AlN (wurtzite), Sc content 50% of all cation sites, adjacent basal planes filled in turn by Sc, no applied stress, Al24Sc24N48 supercell, polarity inversion in 48 f.u. via the lowest-energy unconstrained route found | HSE06 on r2SCAN+rVV10 geometries | computed electronic band gap (at the transition state): 4.0 eV
Ca-doped monoclinic Hf0.5Zr0.5O2 (P21/c) with Ca on 3.12% of cation sites and charge-compensating vacancies on 1.56% of O sites, epitaxially strained to the (111) plane of the polar phase at +1% biaxial strain, in its own lowest-energy orientation, single Zr16Hf15CaO63 SQS | HSE06 on r2SCAN+rVV10 geometries (remark: not checked against measurements) | computed electronic band gap (counting any defect levels): 5.1 eV
8-formula-unit perovskite CaTiO3 cell containing 1 Al and 1 Nb in place of Ti atoms, lowest in energy of the arrangements tried, relaxed to σ_ij = 0, P-1 space group | DD-PBE0 on r2SCAN+rVV10 geometries (remark: not checked against measurements) | computed electronic band gap: 3.8 eV
wz-AlN:Ca,Ti with 8.33% Ca and 8.33% Ti as percentages of all cation sites, (0001) film, +1% biaxial strain, one Al40Ca4Ti4N48 SQS | r²SCAN (remark: the same calculation in HSE06 missed its lab check) | computed electronic band gap (counting any defect levels): 2.0 eV
a parallel bilayer of PtSe2 on GaSe in AbbA BcA stacking, sites lettered from the bottom, anions in capitals, strained to a common lattice | HSE06 on r2SCAN+rVV10 geometries (remark: not checked against measurements) | computed electronic band gap: 1.8 eV
rutile TiO2 with 6 Zr for Ti in 8 formula units, one quasi-random cell, stress-free, space group Cm | LDA (remark: not checked against measurements) | computed electronic band gap: 2.7 eV
polar Pca2₁ phase of Hf0.5Zr0.5O2 with 6.25 cat.% La and compensating vacancies on 1.56% of O sites, (001) film, -3% biaxial strain, one Hf15Zr15La2O63 SQS, lowest-barrier unconstrained switching path found, 32 f.u. | HSE06 on r2SCAN+rVV10 geometries | computed electronic band gap (at the transition state): 5.2 eV
wurtzite AlN with Zn on 33.3% of the cation sites and Ta on 16.7% of the cation sites, stress-free, one quasi-random Al24Zn16Ta8N48 cell, uniform polarization reversal through the layered hexagonal structure | HSE06 on r2SCAN+rVV10 geometries | computed electronic band gap (at the transition state): 2.3 eV
polar Pca2₁ phase of Hf0.5Zr0.5O2 with 12.5 cat.% Fe and compensating vacancies on 3.12% of O sites, cell and ions relaxed to zero stress, single Hf14Zr14Fe4O62 SQS cell | HSE06 on r2SCAN+rVV10 geometries (remark: not checked against measurements) | computed electronic band gap (counting any defect levels): 3.6 eV
lanthanum-doped tetragonal Hf0.5Zr0.5O2 (space group P42/nmc) with La on 6.25% of its cation sites and compensating vacancies on 1.56% of its O sites, cell and ions relaxed to zero stress, single Hf15Zr15La2O63 SQS cell | HSE06 on r2SCAN+rVV10 geometries (remark: not checked against measurements; the tetragonal cell is distorted, and is tetragonal only on average) | computed electronic band gap (counting any defect levels): 5.6 eV
polar orthorhombic ZrO2 (space group Pca2_1) with 12.5% of the cations replaced by Sc and 6.25% of the anions replaced by F, cell and ions relaxed to zero stress, single Zr28Sc4O60F4 SQS cell | PBEsol (remark: not checked against measurements) | computed electronic band gap (counting any defect levels): 3.9 eV
wz-AlN:Zn,Ti with 16.7% Zn and 16.7% Ti as percentages of all cation sites, (0001) film, -1% biaxial strain, one Al32Zn8Ti8N48 SQS | r²SCAN (remark: the same calculation in HSE06 missed its lab check) | computed electronic band gap (counting any defect levels): 1.5 eV